DFT results

Q: What does MACE-MPA-0+D3(BJ) (machine-learned potential) give for S_Se in Bi3SbSeTe5 [R3m] (sublattice concentration 1/4)?
A: The ΔE_sub is 0.02 eV.

Task: estimate the r2SCAN result for Ta_Nb (site 2 of 2) in Ti5Nb3CN7 [Cm] (sublattice concentration 1/6).
Answer: ΔE_sub 0.01 eV

Q: What does MS0 give for Sn_Co (site 1 of 2) in Co2Si [Pnma] (sublattice concentration 1/16) (remark: doubtful: it includes the strain energy of another functional's geometry)?
A: The ΔE_sub is 2.43 eV.

Task: estimate the PET-MAD-S 1.6 (machine-learned potential) result for C_N in Ti3Ga2N [P4_132] (sublattice concentration 1/4).
Answer: ΔE_sub 1.97 eV

Q: What does PET-OMat-S+D3(BJ) (machine-learned potential) give for Sb substituting for Sn in ZrSnS2Se2 [P-3m1] (1 in 4)?
A: The ΔE_sub is 1.00 eV.

Task: estimate the r2SCAN result for O_F in a sheet of AcFBrI (sublattice concentration 1/9).
Answer: ΔE_sub 3.30 eV

Q: What does r²SCAN+rVV10 give for Au_Sc in CrB-type ScSi [Cmcm] (sublattice concentration 1/14) (remark: doubtful: it includes the strain energy of another functional's geometry)?
A: The ΔE_sub is 2.55 eV.

Task: estimate the MACE-MPA-0 (machine-learned potential) result for V substituting for Ta (site 1 of 3) in Ta5In [C2/m] (1 in 20).
Answer: ΔE_sub 0.00 eV

Task: estimate the r2SCAN result for Y_Sn in pyrite-type SnO2 (sublattice concentration 1/8).
Answer: ΔE_sub -3.11 eV

Q: What does HSE06 give for Ba_Sr in Sr2RuAlO6 [Fm-3m] (sublattice concentration 1/8) (remark: not the ground state; doubtful: it includes the strain energy of another functional's geometry)?
A: The ΔE_sub is 0.43 eV.

Task: estimate the r²SCAN+rVV10 result for Hf_Zr in Ba2ScZrO6 [Fm-3m] (sublattice concentration 1/4).
Answer: ΔE_sub -0.29 eV

Task: estimate the MACE-MPA-0 (machine-learned potential) result for Sb substituting for Pt (next to 3 Pt and 3 Te) in Pt2Te3 [R-3m] (1 in 16) (remark: doubtful: it includes the strain energy of another functional's geometry).
Answer: ΔE_sub 0.93 eV

Task: estimate the LDA result for In substituting for Ga (9-fold site) in MnGa5 [I4/mcm] (1 in 20) (remark: doubtful: it includes the strain energy of another functional's geometry).
Answer: ΔE_sub 0.35 eV

Task: estimate the AM05 result for Pb_Na in NaAg2AlF6 [R-3] (sublattice concentration 1/4).
Answer: ΔE_sub 3.20 eV

Task: estimate the PBEsol result for Li_Ga (3-fold site) in MoGa3 [P4_2/mnm] (sublattice concentration 1/24).
Answer: ΔE_sub 1.11 eV

Q: What does LDA give for Se_P (next to 1 Al and 3 In) in ordered In0.75Al0.25P0.5Sb0.5 [Pm] (sublattice concentration 1/8) (remark: doubtful: it includes the strain energy of another functional's geometry)?
A: The ΔE_sub is 0.20 eV.

Task: estimate the PBEsol result for Cl substituting for Pt in PtN2 [Pa-3] (1 in 8).
Answer: ΔE_sub 5.57 eV

Q: What does r²SCAN+rVV10 give for Cd_Mo in D019 MoCo3 [P6_3/mmc] (sublattice concentration 1/6)?
A: The ΔE_sub is 1.99 eV.

Task: estimate the PBEsol result for Cr_Si in gupeiite (Fe3Si) (sublattice concentration 1/8) (remark: doubtful).
Answer: ΔE_sub 1.70 eV

Task: estimate the HSE06 result for In_Sn in Na2ZnSn2S6 [Fdd2] (sublattice concentration 1/8).
Answer: ΔE_sub 0.97 eV

Task: estimate the HSE06 result for Na substituting for Mg (site 1 of 2) in Mg2SiO4 [P-3m1] (1 in 12) (remark: doubtful: it includes the strain energy of another functional's geometry).
Answer: ΔE_sub 5.26 eV

Q: What does r2SCAN give for Al_Ge (site 1 of 2) in CuGe2As3 [Cc] (sublattice concentration 1/12)?
A: The ΔE_sub is -0.96 eV.

Q: What does SCAN+rVV10 give for Bi_Sb (next to 1 Al and 3 In) in ordered In0.5Al0.5P0.5Sb0.5 [P3m1] (sublattice concentration 1/18) (remark: doubtful: it includes the strain energy of another functional's geometry)?
A: The ΔE_sub is 0.45 eV.

Q: What does PBEsol give for Ce_Mo in tetragonal SrMoO4 (sublattice concentration 1/4)?
A: The ΔE_sub is 2.25 eV.